DFT results

At the r2SCAN level, K3Rb3OS2 [Fmm2] (remark: without LO-TO splitting) shows a highest-frequency Γ mode without LO–TO splitting of 367 cm^-1.
According to r2SCAN, Cs3FrBr4 [Cmmm] (biaxially strained by -0.75% in the (010) plane) has a longest Fr bond length in the first coordination shell of 3.715 angstrom and a perpendicular strain ε⊥ along the (010) normal of 0.196 %.